- AlN(10-10) slab with each top Al terminated by a single OH and each top N by a single H, Ga atom (bonded to 3 C, and to O of the surface) of intact adsorbed GaMe3, coverage 1.08 per nm²: r2SCAN+rVV10 (remark: the surface is metastable, as it has a lower form) shortest bond length Ga-C 1.97 Å, longest bond length Ga-C 2.00 Å, bond length Ga-O (to the surface) 2.10 Å, height above the adsorbate-free surface's top heavy atom 2.0 Å